Calculated properties

Formula & Space group & Theory & Density [g/cm³] & Mean distance to the nearest neighbour [Å] & Lattice constant a [Å] & Mean distance from the Ga site to its 8 nearest neighbours [Å] \\
\hline
HfRuCoGa & No. 216 & GGA-PBEsol & 12.04 & 2.634 & 6.083 & 2.634 \\